First-principles data

## Cd2Al10Ag3Au9Sr6 (space group P1), middle one of the dopant pairs
r2SCAN+SOC results
near-Fermi-level density of states (DOS, window half-width ≈ 0.4 eV): 0.451 states/eV per atom

## CuPt2Y (space group P4/mmm), neutral Y antisite on the Pt site (YPt), 32-site supercell
r2SCAN results
near-Fermi-level density of states (DOS, window half-width ≈ 0.4 eV): 0.284 states/eV per atom